{"compound": "hexagonal close-packed tantalum", "method": "RPA@r2SCAN", "total energy with respect to the Cccm structure [meV per atom]": 179.1}